## wurtzite GaN (P63mc), B on Ga's site next to Fe on Ga's site, charge +1, spin 3, about C1 symmetry, nucleus: Ga with 4 N at 1.93 to 1.95 Å, 3.16 Å from the atom with the most spin
DD-PBE0 on HSE06 geometries results
remark: a state with opposed spins is lower; not HSE06's ground state
quadrupole coupling eQVzz/h of ⁶⁹Ga: 11.2 MHz
net spin on the atom (in its Voronoi cell): 0.006 electrons

## Sc at the coincidence boundary between Mo (110) and TiN (001), most stable site, one solute atom per 0.84 nm², matched at 12:10 surface cells, rotated by 26.2°, TiN strained by -1.9% and -4.1%
r2SCAN results
remark: an idealized interface, with no sites tried inside the TiN
shortest Sc-N distance from the solute: 2.22 Å
shortest Sc-Mo distance from the solute: 2.64 Å
shortest Sc-Ti distance from the solute: 2.88 Å
Bader charge of the Sc solute: 1.43 e
Hirshfeld magnetic moment of the Sc solute: 0.00 μB
Voronoi volume of the Sc solute: 17.9 Å³

## α-AlF3(01-12) (CN = 5 site), reaction Al* + 3 F* + 3 CH3SH(g) → Al vacancy + Al(SCH3)3(g) + 3 HF(g) at a top Al atom (originally bonded to 5 F), 1.92 nm² cell
RPBE//r2SCAN+rVV10 results
remark: r2SCAN+rVV10 missed its lab check on which materials etch
overall reaction energy per atom removed: 5.46 eV

## amorphous In-Ga-Zn-O (In:Ga:Zn = 2:3:1), Zn atom (bonded to 4 O; 3.35 Å from the defect) at interstitial H (charge +1; as a hydroxyl; nearest metals Ga at 2.5 Å, In at 2.6 Å, Zn at 2.7 Å, In at 2.8 Å and Ga at 2.8 Å)
r2SCAN results
remark: not checked against measurements; a learned potential made the glass; without the cell's charged background, about 0.2 eV higher per unit of positive charge; with the core hole its sign may differ
initial-state Zn 1s binding-energy shift (relative to its element's mean in the defect-free film): 0.24 eV
initial-state Zn 1s binding-energy shift (relative to the same atom without the defect): 0.07 eV

## the reaction CuI* + H* → Cu* + HI* on Al-terminated θ-CuAl2(001) precovered with 19.2 H per nm², 1.46 nm² cell
optB88-vdW//rev-vdW-DF2 results
remark: the same calculation in rev-vdW-DF2 missed its lab check on clean surfaces' barriers; the surface itself rearranges; the layer rearranges into a higher form than its reference, and a lower one may exist; the path's real top is probably higher; only an estimate, as no saddle converged
reverse activation barrier from the separately adsorbed products: 0.32 eV

## H-passivated Ge(110), reaction H* + H* → H2(g) (recombinative desorption) at two top atoms that face each other across a trough (Ge-H and Sn-H), 1.36 nm² cell
transition-state theory on HSE06-D3(BJ)//r2SCAN+rVV10 results
remark: r2SCAN+rVV10 missed its lab check on barriers
log10 of the rate constant of crossing the barrier in s⁻¹ (300 °C): 2.0
log10 of the rate constant of crossing the barrier in s⁻¹ (400 °C): 3.9
log10 of the rate constant of crossing the barrier in s⁻¹ (500 °C): 5.3

## Si(100)-(2×1):H,OH (one of each per dimer, OH at the same end of every dimer in a row), band of the bend of OH bonded to Si (mixed with the Si-O stretch of OH bonded to Si; 3 modes per cell) at the reacting site before the step O-H* + HfCl4 → O-HfCl3* + HCl, 1.2 nm² cell
PBEsol results
remark: not checked against measurements; rough, from few k-points
infrared intensity (per cell, summed over both in-plane directions): 330 km/mol

## H/Ge(100)-(2×1) (1 ML, one H per dimer atom), F atom (in HF, which has no bond to the surface; bonded to H; donating an H bond to F) of reacted F2 (split into HF (with H from the slab, with no bond to the surface) and F (on Ge)), coverage 0.78 per nm²
r2SCAN ΔSCF on r2SCAN+rVV10 geometries results
remark: other products may be lower
core-level F 1s binding energy (from the vacuum level of the adsorbate-free surface, calibrated to one measured line): 690.65 eV

## amorphous In-Ga-Zn oxide (In:Ga:Zn = 1:3:6), Ga atom (bonded to 4 O; 2.66 Å from the defect) at an O vacancy (charge 0; the missing O was bonded to 2 Ga and 2 Zn; nearest metals Ga at 1.5 Å, Zn at 1.6 Å, Zn at 2.3 Å, Ga at 2.7 Å and Ga at 3.5 Å)
r2SCAN results
remark: not checked against measurements; a learned potential made the glass; with the core hole its sign may differ
initial-state Ga 1s binding-energy shift (relative to its element's mean in the defect-free film): 0.31 eV
initial-state Ga 1s binding-energy shift (relative to the same atom without the defect): 0.30 eV

## Zr diffusion in bulk bcc Mo
r2SCAN results
remark: this method missed its lab check
activation energy including any defect formation: 4.34 eV

## Al(CH3)Cl2 adspecies on the Al termination of Ni2Al3(10-11)
rev-vdW-DF2 results
shortest bond from adsorbate Al to surface Al: 2.54 Å
shortest bond from adsorbate Cl to surface Al: 2.38 Å
Al-C bond length within the adsorbate: 1.96 Å
C-H bond length within the adsorbate: 1.10 Å
Al-Cl bond length within the adsorbate: 2.37 Å

## the aqueous cleavage of the Si-P bond of SiH2(OH)-PH2 (a cluster model of phosphorus-doped silicon) by water (helped by H3PO4), 3 further explicit waters, etchant at 1 mol/L, associative path
r2SCAN-D4/SMD//B3LYP-D4 results
remark: this method missed its lab check
Gibbs energy barrier at 25 °C (largest rise from the reactants or any minimum reached first): 67.1 kJ/mol
log10 of the Eyring rate per bond in s⁻¹ (25 °C, 1 mol/L of etchant): 1.0

## gas-phase abstraction MoH2(EtCp)2 + CH3 → MoH2(cyclo[C(CHCH3)CHCHCHCH])(EtCp) + CH4
transition-state theory with Eckart tunneling on ωB97M-V//ωB97X-D3(BJ) results
remark: not checked against measurements
log10 of the rate constant in cm³ molecule⁻¹ s⁻¹ (100 °C, high-pressure limit): -18.0
log10 of the rate constant in cm³ molecule⁻¹ s⁻¹ (200 °C, high-pressure limit): -17.2
log10 of the rate constant in cm³ molecule⁻¹ s⁻¹ (300 °C, high-pressure limit): -16.5
log10 of the rate constant in cm³ molecule⁻¹ s⁻¹ (400 °C, high-pressure limit): -16.0

## NbSi2 (P6222), Co atom occupying a Si lattice site
r2SCAN results
Bader charge of Co: -0.18 e
magnetic moment of Co: 1.62 μB
relaxation volume: 0.9 Å³
shortest Co-Si distance: 2.50 Å
shortest Co-Nb distance: 2.65 Å

## aqueous cleavage of the Si-H bond of Si-H on the dimer of a nine-atom cage cut from Si(100) and capped with H (a cluster model of silicon) by NH2O⁻, 3 further explicit waters, etchant at 1 mol/L, associative path
ωB97M-V/C-PCM//B3LYP-D4 results
remark: this method missed its lab check; the change with temperature is unreliable
log10 of the Eyring rate per bond in s⁻¹ (80 °C, 1 mol/L of etchant): 1.5

## surface reaction HN(CH3)2_ads → N(CH3)2_ads + H_ads on NiSi(010) terminated by both Ni and Si atoms (axis convention b < a < c)
harmonic transition-state theory on RPBE//rev-vdW-DF2 results
log10 of the forward rate constant in s⁻¹ (200 °C): 7.4
log10 of the forward rate constant in s⁻¹ (300 °C): 8.4
log10 of the forward rate constant in s⁻¹ (400 °C): 9.1
log10 of the backward rate constant in s⁻¹ (300 °C, per site at unit coverages): 7.4
log10 of the reaction probability per collision from the gas (300 °C): -4.8

## interstitial C at the coincidence interface of Si-terminated CoSi2(111) with two sheets of graphene, one solute atom per 1.10 nm², matched at 3:7 surface cells, rotated by 10.9°, graphene strained by 0.1% and 0.1%
rev-vdW-DF2 results
remark: not checked against measurements; an idealized interface, with no sites tried inside the graphene; it's nearly two separate defects in one place
segregation energy from its most stable form, which pushes one Co off its site into an interstice, in bulk CoSi2 (negative if bound) (most stable site): -0.91 eV

## m-ZrO2(-111) surface, modified from bare by replacing O with 2 Br (5.3 nm⁻²), recoil ejection of ZrBr2 from the surface, kick along the outward normal to the group ZrBr2 as a whole, which has 2 Zr-O and 2 Zr-Br bonds to the surface and whose Zr lies 1.93 Å below the highest atom, 1.33 nm² cell at 0 K, one trajectory after a recoil of 12.04 eV, the departing fragment being the kicked atoms with any ligands that hung on them, less any that have broken away
r2SCAN molecular dynamics results
remark: may be off, as the trajectory didn't conserve energy well
magnetic moment within the departing fragment's atomic spheres (at 16.96 fs): 0.00 μB
magnetic moment within the departing fragment's atomic spheres (at 34.95 fs): 0.00 μB
magnetic moment within the departing fragment's atomic spheres (at 55.49 fs): 0.00 μB
magnetic moment within the departing fragment's atomic spheres (at 79.11 fs): 0.00 μB
magnetic moment within the departing fragment's atomic spheres (at 103.11 fs): 0.00 μB
magnetic moment within the departing fragment's atomic spheres (at 132.22 fs): 0.00 μB

## gaseous Re(SiCl3)Cl4
r2SCAN-D4//ωB97X-D3(BJ) results
remark: the singlet is spin-contaminated, so the true gap may be twice this; strong spin-orbit coupling is left out
energy of the singlet relative to the triplet: 31.8 kJ/mol

## antipolar orthorhombic (Pbca) ZrO2 with N on 1.56% of the anion sites and F on 1.56% of the anion sites, stress-free, Zr32O62NF cell
r2SCAN+rVV10 results
mean Bader charge of Zr: 2.69 e
mean Bader charge of O: -1.35 e
mean Bader charge of N: -1.66 e
mean Bader charge of F: -0.82 e

## monolayer MoS2 decorated with O at 8.6 per nm², recoil ejection of SO from the surface, kick along the outward normal to the group SO as a whole, which has 2 S-O bonds to the surface and whose S lies 3.25 Å below the highest atom, 1.40 nm² cell at 0 K
r2SCAN molecular dynamics results
remark: not checked against measurements; may be off, as the trajectory didn't conserve energy well; the threshold for a recoil of one of its atoms alone could be quite different
threshold recoil energy (at which the S leaves as SO2): 2.97 eV

## pristine cobalt (0001) substrate, surface Co atom (bonded to 9 Co, and to Cl of the adsorbate; 0.1 Å above the adsorbate-free surface's top heavy atom; one of 4 alike) beside intact adsorbed HfCp2Cl2, coverage 1.19 per nm²
RPBE ΔSCF on r2SCAN+rVV10 geometries results
remark: its lab check passed, but had no case like this; its calibration, in a metal, may not carry over; about the mean of a spin-split line
core-level Co 2p3/2 binding energy (from the Fermi level, calibrated to one measured line): 778.08 eV

## aqueous hydrolysis of the silicon–nitrogen bond by H2O in silicon nitride modeled as the Si(NH2)3-NH2 cluster, 1 further explicit water, in pure water, an alternative to the lowest path found, associative path
r2SCAN-D4/SMD//B3LYP-D4 results
remark: this method missed its lab check; ωB97M-V's Si-N barriers are far below those from measured etch rates
Gibbs energy barrier at 25 °C (largest rise from the reactants or any minimum reached first): 80.2 kJ/mol

## CH3C(O)2CHC(CH)O* on Ir(100)
rev-vdW-DF2 results
shortest bond from adsorbate C to surface Ir: 2.05 Å
shortest bond from adsorbate O to surface Ir: 2.00 Å
longest C-C bond length within the adsorbate: 1.55 Å
longest C-O bond length within the adsorbate: 1.49 Å